Simulation summary

SrCuCrF6 (P2_12_12_1); r2SCAN+U; cell volume per atom: 13.6 Å3/atom
Al4GeO8 (Cmm2); HSE06 hybrid DFT; cell volume per atom: 9.2 Å3/atom
TbInZrS5 (P-1); r2SCAN+rVV10; formation enthalpy: -1.58 eV per atom
Li6SeS3 (R-3); HSE06 hybrid DFT; calculated smallest direct band-gap energy Eg,dir: 3.44 eV
NbFeNiAs (Cmcm); r2SCAN+rVV10; ρ_calc: 8.27 g/cm³; E_hull (compound itself excluded from the hull): 20 meV per atom; cohesive energy of the solid: 5.36 eV per atom; DOS at EF: 0.37 per eV per atom
ZrNiAg2 (P2_1/m); r2SCAN meta-GGA; ρ_calc: 8.88 g/cm³; E_hull (compound itself excluded from the hull): 25 meV per atom; cohesive energy of the solid: 4.22 eV per atom; DOS at EF: 0.42 per eV per atom
BaAlO2(O2) (P1); r2SCAN meta-GGA; calculated electronic band gap: 0.64 eV
Sn2B2O7 (C2/m); r2SCAN meta-GGA; formation enthalpy: -2.08 eV per atom
Co2ClF3 (P2/m); r2SCAN+U+rVV10; calculated electronic band gap: 1.94 eV
Sc3VO6 (R-3); r2SCAN+U fit to orders, Monte Carlo; TC from Jij fitted to energies of spin configurations: 1.0 K
Pt2MoO7 (001) (P-1); r2SCAN meta-GGA; surface energy per unit area: 0.86 J/m^2
SrO (Pa-3); DD-r2SCANH with spin-orbit coupling; DD-r²SCANH direct–fundamental gap difference Eg,dir − Eg: 0.00 eV
ordered CdTe0.25Se0.75 (Pmm2); r2SCAN+rVV10; net spin moment: 0.00 μB/atom
Y2NiSiO6 (P2_1); r2SCAN+U; calculated smallest direct band-gap energy Eg,dir: 3.11 eV
Zn2Ti2O5 (Cm); r2SCAN+U; formation enthalpy: -2.53 eV per atom
TiCr3Al2 (10-14) (P-3m1); r2SCAN meta-GGA; surface energy per unit area: 1.92 J/m^2
Ru3Ge (P2_1); r2SCAN meta-GGA; ρ_calc: 11.23 g/cm³; E_hull (compound itself excluded from the hull): 38 meV per atom; cohesive energy of the solid: 5.79 eV per atom; DOS at EF: 0.56 per eV per atom
Fe2MoO6 (Pbcn); r2SCAN+U; calculated smallest direct band-gap energy Eg,dir: 1.75 eV
Mg2CoO4 (Fd-3m); r2SCAN+U; maximum atomic magnetic moment μ_max: 3.06 μ_B; spontaneous magnetization: 0.00 T; lowest energy among non-FM spin configurations, referenced to FM: -50 meV per magnetic atom
Zn2Ti3O8 (P3); r2SCAN meta-GGA; ρ_calc: 3.72 g/cm³; E_hull (compound itself excluded from the hull): 173 meV per atom; cohesive energy of the solid: 5.70 eV per atom; vs experiment: ZnTi1.5O4 (alloy, spinel, Fd-3m): density 4.52 g/cm³ (X-ray density)
TiGa3Si2 (Pmma); r2SCAN meta-GGA; ρ_calc: 5.09 g/cm³; E_hull (compound itself excluded from the hull): 32 meV per atom; cohesive energy of the solid: 4.00 eV per atom; DOS at EF: 0.26 per eV per atom
InTa3N6 (R3); r2SCAN meta-GGA; net spin moment: 0.00 μB/atom
Ba2CuZrN3 (P4/nmm); r2SCAN+rVV10; ρ_calc: 5.90 g/cm³; E_hull (compound itself excluded from the hull): 41 meV per atom; cohesive energy of the solid: 5.23 eV per atom
SrAlSbO4 (Pnma); r2SCAN meta-GGA; cell volume per atom: 14.8 Å3/atom
CrVF7 (Imma); r2SCAN+U+rVV10; calculated electronic band gap: 2.03 eV
Ta6BiSb (Pm-3); r2SCAN meta-GGA; formation enthalpy: 0.02 eV per atom
LaNi2NO5 (P-1); r2SCAN+U (remark: the magnetic order is undecided); maximum atomic magnetic moment μ_max: 1.67 μ_B; spontaneous magnetization: 0.00 T; spin polarization ratio at the Fermi energy (absolute value): 0.00 %; lowest energy among non-FM spin configurations, referenced to FM: -15 meV per magnetic atom
Ga2V3S6 (P-3m1); r2SCAN meta-GGA; formation enthalpy: -1.10 eV per atom
Li2TaO3(OH) (I-4); r2SCAN meta-GGA; ρ_calc: 5.60 g/cm³; E_hull (compound itself excluded from the hull): 52 meV per atom; cohesive energy of the solid: 5.52 eV per atom
HgReO3 (P4mm); r2SCAN+rVV10; formation enthalpy: -1.34 eV per atom
Ta2ON2 (Pnma); r2SCAN meta-GGA; ρ_calc: 11.08 g/cm³; E_hull (compound itself excluded from the hull): 62 meV per atom; cohesive energy of the solid: 7.46 eV per atom
TeI2 (P4_2/mnm); r2SCAN+rVV10; formation enthalpy: 0.03 eV per atom